Task: estimate the optPBE-vdW result for monoclinic Zn4Cd2S2TeSe3 [#5] (remark: doubtful: it includes the strain energy of another functional's geometry).
Answer: E_mix (ref. CdZn2STe2 and CdZn2SSe2, both C222) 7.867 meV per atom

Task: estimate the DFT-r2SCAN result for monoclinic Zn4Cd2S2Te3Se [#5].
Answer: E_mix (ref. CdZn2STe2 and CdZn2SSe2, both C222) 8.911 meV per atom